Simulation summary

## N diffusion along the Σ11 (113)[1-10] symmetric tilt grain boundary in bcc Mo
PBEsol results
remark: the same calculation in r2SCAN missed its lab check
segregation energy referenced to the solute's lowest-energy site in bulk Mo (negative values favor segregation): -2.50 eV